DFT results

Q: What does r2SCAN+rVV10 with HSE06 band edges give for an interstitial K atom in B3 aluminum antimonide (remark: a lower state may be missing)?
A: The most positive thermodynamically stable charge state is 1 e and the lower end of the stable charge-state range is 0.00 e.

Q: What does DD-RSH-CAM give for Cl on S's site in Zn4SeS3 (space group P-43m) (an ordered alloy) (remark: this method missed its lab check)?
A: The most positive thermodynamically stable charge state is 1 e and the lower end of the stable charge-state range is -1 e.

Q: What does DD-RSH-CAM give for Ca-site K in CaF$_{2}$ (calcium fluoride) (space group Fm$\bar{3}$m, No. 225) (remark: a further charge may be stable; this method missed its lab check)?
A: The most positive thermodynamically stable charge state is 1 e and the lower end of the stable charge-state range is -1 e.

Q: What does r2SCAN with HSE06 band edges give for Ge on In's site in InAl3P4 (space group P-43m) (an ordered alloy) (remark: a further charge may be stable; this method missed its lab check)?
A: The most positive thermodynamically stable charge state is 1 e and the lower end of the stable charge-state range is 0.00 e.

Q: What does DD-RSH-CAM give for P-site Ge in ordered Ga$_{0.75}$Al$_{0.25}$P (space group P$\bar{4}$3m, No. 215) (ordered alloy) (remark: this method missed its lab check)?
A: The most positive thermodynamically stable charge state is 1 e and the lower end of the stable charge-state range is -1 e.

Task: estimate the hybrid DFT (HSE06) result for Zn-site Cu in ordered Mg$_{0.125}$Zn$_{0.875}$Se (space group F$\bar{4}$3m, No. 216) (ordered-alloy cell, site 4b, Se coordination number 4, mean interatomic distance to these Se atoms 2.47 Å) (remark: a further charge may be stable; this method missed its lab check).
Answer: most positive thermodynamically stable charge state 0.00 e and lower end of the stable charge-state range -1 e

Q: What does DD-RSH-CAM give for Zn-site Ag in ordered Mg$_{0.5}$Zn$_{0.5}$O (space group Pmc2$_{1}$, No. 26) (ordered alloy) (remark: this method missed its lab check)?
A: The most positive thermodynamically stable charge state is 1 e and the lower end of the stable charge-state range is -1 e.

Q: What does DD-RSH-CAM give for Sb-site Mo in stibnite antimony sulfide (space group Pnma, No. 62) (4c site, 5-fold coordinated by sulfur, average site–S distance 2.70 Å) (remark: a charge may not be stable; a further charge may be stable)?
A: The most positive thermodynamically stable charge state is 3 e.